rev-vdW-DF2 gives N(CH3)3/D0_23-ZrAl3(110) (Al-terminated) a ΔE_ZPE,ads of 0.07 eV, an adsorbate net charge from Bader charge analysis of -0.11 e, a work function shift on adsorption at 1 adsorbate per 1.47 nm² of -0.82 eV and a highest-frequency harmonic mode of the adsorbate of 3025 cm-1.
rev-vdW-DF2 predicts that AlH2(EtCp) adsorbed on Al/Ru-terminated RuAl(110) (remark: an adsorbate's ring lies on the surface, and has nearly left its metal) has a ΔE_ZPE,ads of -0.07 eV, an adsorbate net charge from Bader charge analysis of -0.08 e, a work function shift on adsorption at 1 adsorbate per 1.01 nm² of -0.99 eV and a highest-frequency harmonic mode of the adsorbate of 3072 cm-1.
rev-vdW-DF2 predicts that CH4 adsorbate on Al/Cu-terminated η2-CuAl(001) slab (axes b < c < a) has a ΔE_ZPE,ads of 0.02 eV, an adsorbate net charge from Bader charge analysis of -0.03 e, a work function shift on adsorption at 1 adsorbate per 1.23 nm² of -0.05 eV and a highest-frequency harmonic mode of the adsorbate of 3057 cm-1.
rev-vdW-DF2 predicts that cyclo[CH2CH2CH2CH2CH2] adsorbate on the Si-terminated (110) surface of Mo5Si3 has a ΔE_ZPE,ads of 0 eV, an adsorbate net charge from Bader charge analysis of -0.07 e, a work function shift on adsorption at 1 adsorbate per 1.01 nm² of -0.18 eV and a highest-frequency harmonic mode of the adsorbate of 2993 cm-1.